Computed values

crystal; space group; method; result
NaCu2O2; Pnma; DFT-r2SCAN; "D_calc 5.11 g/cm³; signed distance to the hull of all other phases (positive above) -31 meV/atom; cohesive energy per atom 3.91 eV/atom"
LiMn2In; F-43m; DFT-r2SCAN; "D_calc 5.87 g/cm³; signed distance to the hull of all other phases (positive above) 41 meV/atom; cohesive energy per atom 2.75 eV/atom; electronic density of states at the Fermi level N(EF) 0.37 per eV per atom"
Nb6Mn6ZnGaSi4; P3; DFT-r2SCAN; "D_calc 7.00 g/cm³; signed distance to the hull of all other phases (positive above) 37 meV/atom; cohesive energy per atom 4.95 eV/atom; electronic density of states at the Fermi level N(EF) 0.36 per eV per atom"
Fe5Pd; P4/nmm; DFT-r2SCAN; "D_calc 8.63 g/cm³; signed distance to the hull of all other phases (positive above) 1 meV/atom; cohesive energy per atom 4.62 eV/atom; electronic density of states at the Fermi level N(EF) 0.68 per eV per atom"
Mn2FeIr; P3121; DFT-r2SCAN; "D_calc 11.08 g/cm³; signed distance to the hull of all other phases (positive above) 84 meV/atom; cohesive energy per atom 4.78 eV/atom; electronic density of states at the Fermi level N(EF) 0.60 per eV per atom"
Ge3O5; P2_1/c; DFT-r2SCAN; "D_calc 5.62 g/cm³; signed distance to the hull of all other phases (positive above) 30 meV/atom; cohesive energy per atom 4.90 eV/atom"
NiCoSnS4; P4/nmm; r2SCAN+rVV10; "D_calc 4.51 g/cm³; signed distance to the hull of all other phases (positive above) 352 meV/atom; cohesive energy per atom 3.86 eV/atom; electronic density of states at the Fermi level N(EF) 0.58 per eV per atom"
CsRb2TlAt4; R-3m; r2SCAN+rVV10; "D_calc 6.28 g/cm³; signed distance to the hull of all other phases (positive above) 14 meV/atom"
MgScSbO5; P4_2/mmc; r2SCAN+rVV10; "D_calc 4.74 g/cm³; signed distance to the hull of all other phases (positive above) 307 meV/atom; cohesive energy per atom 5.32 eV/atom"
SrTiInSi2; P4/nmm; DFT-r2SCAN; "D_calc 4.60 g/cm³; signed distance to the hull of all other phases (positive above) 309 meV/atom; cohesive energy per atom 3.97 eV/atom; electronic density of states at the Fermi level N(EF) 0.23 per eV per atom"
Ag2GaAlO4; R-3m; DFT-r2SCAN; "D_calc 7.20 g/cm³; signed distance to the hull of all other phases (positive above) 128 meV/atom; cohesive energy per atom 4.62 eV/atom"
W9C; C2/m; DFT-r2SCAN; "D_calc 18.67 g/cm³; cohesive energy per atom 7.89 eV/atom; electronic density of states at the Fermi level N(EF) 0.38 per eV per atom"
YAlB2O6; C2/c; DFT-r2SCAN; "D_calc 4.50 g/cm³; signed distance to the hull of all other phases (positive above) 49 meV/atom; cohesive energy per atom 6.84 eV/atom"
BaPdSc2O6; P2_1/c; DFT-r2SCAN; "D_calc 5.21 g/cm³; signed distance to the hull of all other phases (positive above) 79 meV/atom; cohesive energy per atom 5.81 eV/atom"
WAl2As4; Pmn2_1; r2SCAN+rVV10; "D_calc 5.99 g/cm³; signed distance to the hull of all other phases (positive above) 97 meV/atom; cohesive energy per atom 4.31 eV/atom"
AgCuF4; P2_1; DFT-r2SCAN; "D_calc 5.25 g/cm³; signed distance to the hull of all other phases (positive above) 28 meV/atom; cohesive energy per atom 3.25 eV/atom"